First-principles data

With transition-state theory on r2SCAN+rVV10 with PBEsol's prefactor, we obtain for a single Co adatom on the Al_0.75Mo_0.25 top layer of Al(111) (remark: not checked against measurements; the adatom is metastable, as it's lower once it enters or rearranges the surface; the adatom is partly embedded, or the surface buckles under it; functionals disagree on its spin; the slab's magnetism may be an artefact; the added element's arrangement is assumed) a surface-diffusion hop rate per path, lowest-barrier direction, 25 °C of 240000 s⁻¹, a surface-diffusion hop rate per path, lowest-barrier direction, 100 °C of 7.3e+06 s⁻¹, a surface-diffusion hop rate per path, lowest-barrier direction, 250 °C of 3.6e+08 s⁻¹ and a surface-diffusion hop rate per path, lowest-barrier direction, 400 °C of 3.2e+09 s⁻¹. Calculations on a Ga atom (bonded to 4 O; 3.23 Å from the defect) at interstitial H (charge -1; as a hydroxyl; nearest metals Ga at 2.5 Å, Zn at 2.6 Å, Zn at 2.8 Å, Zn at 2.8 Å and Ga at 3.1 Å) in amorphous Ga-Zn oxide (Ga:Zn = 1:1) with DFT-r2SCAN (remark: such values missed their lab check; a learned potential made the glass; metals trap two of the electrons; includes a lasting rearrangement of the glass) yield a ⁷¹Ga QCC (C_Q) of 16.0 MHz and a η_Q of 0.47. Calculations on the aqueous cleavage of the Sc-N bond of ScF2(H2O)-NHSc(OH)2(H2O) (a cluster model of ScN) by HF2⁻ (3 further explicit waters, etchant at 1 mol/L, a path on which the metal first binds the new group) with B3LYP-D4/C-PCM (remark: this method missed its lab check; the metal has fewer neighbors than in many solids, so may react far more easily than its film; the metal may hold too few waters; ωB97M-V's barriers on metals are below measured ones; forms with a further bridge, which can be much lower, were left out) yield a ΔG(lower → upper point) at T = 25 °C using the barrier-determining pair from ωB97M-V of 41.7 kJ mol⁻¹. Calculations on the reaction Ru(cymene)(tmm)* → Ru(CH2C(CH)CH2)(cymene)* + H* on Ru(0001) precovered with 7.5 O per nm² (1.59 nm² cell, cymene: p-cymene, tmm: trimethylenemethane) with r2SCAN+rVV10//rev-vdW-DF2 (remark: the same calculation in rev-vdW-DF2 missed its lab check on clean surfaces' barriers; the clean surface's value is doubtful) yield a transition-state destabilisation relative to the clean surface, both energies referenced to the gas (positive = less stable) of 0.21 eV. Calculations on free-standing defect-free h-BN monolayer with one Ti adatom, at 6% biaxial tensile strain (at the energy maximum along the penetration reaction coordinate) with r2SCAN+rVV10 yield an out-of-plane distance from the centre plane of the sheet of 0.27 angstrom, an electrons lost by Ti according to Bader charge analysis of 1.51 e, a Hirshfeld spin moment of Ti of 0.80 μB, a total spin magnetic moment of 0.0 μB, a d_min(Ti–N) of 1.95 angstrom and a d_min(Ti–B) of 2.08 angstrom. Calculations on an oxygen divacancy (Vac_O–Vac_O) in zircon-type ZrSiO₄ (charge -1, spin 1/2, about C2 symmetry, nucleus: Si with 3 O at 1.68 to 1.69 Å, 3.32 Å from the atom with the most spin, mean of 2 alike) with DFT-HSE06 (remark: this charge is never the stable one) yield a Voronoi spin population of the atom of 0.010 electrons, a l = 0 projected spin population in the atom's PAW sphere of -0.005 electrons, a spin-up minus spin-down p occupation in the atom's PAW sphere of -0.003 electrons and a d-orbital spin population in the atom's PAW sphere of 0.001 electrons. With DFT-PBEsol, we obtain for a perovskite BaZrO₃ supercell of 8 formula units with 2 O replaced by N and another 1 O removed (lowest in energy of the configurations tested, no applied stress, space group Pm, referred to pseudocubic axes a ≤ b ≤ c) (remark: not checked against measurements; its symmetry isn't settled) an a of 4.177 angstrom, a lattice parameter b of 4.180 angstrom, a c of 4.201 angstrom, a V/f.u. of 73.37 Å^3, a mean interoctahedral B–X–B bond angle of 172.6 deg and a maximum deviation of the cell angles from 90° of 0.1 deg. With DFT-HSE06, we obtain for Co at the In position (Co_In) in bixbyite indium(III) oxide (Ia3̄) (indium site having 6 oxygen neighbours, mean distance 2.18 Å, excess of spin-up over spin-down worth 3 μB at charge +1 and 4 μB at charge 0, charge +1 relaxed to a metastable form) a (1+/0) charge transition level above the VBM of 0.55 eV and a (1+/0) charge transition level below the CBM of 2.06 eV. Calculations on an additional lanthanum atom in the amorphous CaMgSi₂O₆ matrix (net charge +3, Fermi energy at midgap, cell average over ground-state sites) with DD-PBE0 on r2SCAN geometries (remark: not checked against measurements; a learned potential made the glass) yield a solution energy relative to an isolated La atom of -9.55 eV. Calculations on OH⁻ attack on a SiF₃-Ge(GeH₃)₃ cluster representing SiGe with Si–Ge bond rupture in aqueous medium (associative attack at 1 molar etchant, with 3 more water molecules included explicitly) with ωB97M-V/SMD//B3LYP-D4 (remark: this method missed its lab check; no saddle was found, so a constrained structure stands in for it) yield a ΔG at 25 °C from the separated reactants to the first transition state (Si–O bond formation with hydrogen transfer) of 37.4 kJ mol⁻¹. With HISS, we obtain for a Si vacancy with N in place of C beside it near the interface of nitrided SiO2 on the polar faces of 4H-SiC (3.2 Å from interface 1 into the 4H-SiC, Si-face (0001) 4H-SiC in contact with nitrided SiO₂) (remark: one site in one model; shallow levels aren't counted; the defect moves or rebonds away from this site; includes a wider rearrangement of the stack; its rebonding leaves an atom further out short of a bond; a broken-symmetry spin state) a thermodynamically stable charge state with E_F at the 4H-SiC valence band maximum of 3 e and a q(E_F = E_C), 4H-SiC of -3 e. Calculations on an ordered monolayer of the silanetriol C6H7F9O3Si (O-H* + R-Si(OH)3 → O-Si(OH)2R* + H2O, R = 1H,1H,2H,2H-perfluorohexyl) on hydroxyl-covered (0001) plane of α-phase Al₂O₃ with 15.3 × 10¹⁴ bridging OH groups per cm² (3.41 × 10¹⁴ molecules/cm², 2 per cell) with rev-vdW-DF2 (remark: the silanes aren't cross-linked) yield a number of gauche dihedrals in the tail chains of 0 per cell, a mean count of surface attachment bonds of 1 per molecule and a mean d(Si_mol–O_surf) of 1.64 angstrom. Calculations on a Zn atom (bonded to 4 O; 3.10 Å from the defect) at two interstitial H from a split H2 (charge 0; as one H on metal and a hydroxyl; the metals nearest to either H are Zn at 1.7 Å, In at 2.1 Å, In at 2.6 Å, In at 2.8 Å and In at 2.9 Å) in a-InZnO (In:Zn = 2:1) with LAK on r2SCAN geometries (remark: such values missed their lab check; a learned potential made the glass; the sign means little, as η is near 1) yield a QCC C_Q for Zn-67 of -16.8 MHz. With optB86b-vdW on r2SCAN geometries, we obtain for Sb migration by the vacancy mechanism in MoSi2 (I4/mmm) (on Si's site, paired with a vacancy of Si) (remark: not checked against measurements; may not be converged with the cell's size) a vacancy–solute binding energy, positive for attraction of 0.91 eV. Calculations on Mn at the Al position (Mn_Al) in w-aluminum nitride (charge 0, spin 2, about C3v symmetry, nucleus: Mn with 4 N at 1.91 to 1.99 Å, part of the defect and with the most spin) with PBEsol on HSE06 geometries yield a Voronoi spin population of the atom of 3.493 electrons. Calculations on polar orthorhombic (space group No. 29) HfO₂ co-substituted with Y (6.25% of cation sites) and Ce (3.12% of cation sites) plus compensating O-site vacancies (1.56% of O sites) (σ = 0, Hf₂₉Y₂CeO₆₃ SQS (one configuration), monodomain, direction 1 = longest axis, direction 3 = +P defined from the fluorite structure) with r2SCAN+rVV10 yield a clamped-ion piezoelectric coefficient e33 of 0.56 C/m2, a piezoelectric tensor component e33, internal-displacement contribution of -1.89 C/m2 and a clamped-ion elastic stiffness C33 of 438 GPa.